Cs2Si2Se5 (space group C2/c) | an independent-particle absorption spectrum (r²SCAN+rVV10, shifted to HSE06's gap) | birefringence at 589 nm 0.161 | refractive index at 589 nm 2.25 | computed height of the onset of absorption above the band gap 0.26 eV
BaHgO2 (space group P6322) | an independent-particle absorption spectrum (r²SCAN, shifted to HSE06's gap) | birefringence at 589 nm 0.200 | refractive index at 589 nm 2.05 | computed height of the onset of absorption above the band gap 0.41 eV
BaSnTeS (space group P4/nmm) | an independent-particle absorption spectrum (r²SCAN+rVV10, shifted to HSE06's gap) | birefringence at 589 nm 1.304 | computed height of the onset of absorption above the band gap 0.00 eV
P4S3 (space group R3m) | an independent-particle absorption spectrum (r²SCAN+rVV10, shifted to HSE06's gap) | birefringence at 589 nm 0.282 | refractive index at 589 nm 2.55 | computed height of the onset of absorption above the band gap 0.52 eV
NaNbO2 (space group P63/mmc) | an independent-particle absorption spectrum (r²SCAN+rVV10, shifted to HSE06's gap) | birefringence at 589 nm 1.236 | refractive index at 589 nm 2.97 | computed height of the onset of absorption above the band gap 0.29 eV
InGaCl4 (space group Pnna) | an independent-particle absorption spectrum (r²SCAN+rVV10, shifted to HSE06's gap) | birefringence at 589 nm 0.047 | refractive index at 589 nm 1.93 | computed height of the onset of absorption above the band gap 0.29 eV
tin hexaselenohypodiphosphate (Sn2P2Se6) (space group P21/c) | an independent-particle absorption spectrum (r²SCAN+rVV10, shifted to HSE06's gap) | birefringence at 589 nm 0.249 | refractive index at 589 nm 3.80 | computed height of the onset of absorption above the band gap 0.29 eV
scheelite-type CaZnF4 | an independent-particle absorption spectrum (r²SCAN, shifted to HSE06's gap) | birefringence at 589 nm 0.007 | refractive index at 589 nm 1.48 | computed height of the onset of absorption above the band gap 0.07 eV; vs observed: refractive index 1.465 (at 589 nm, in the basal plane)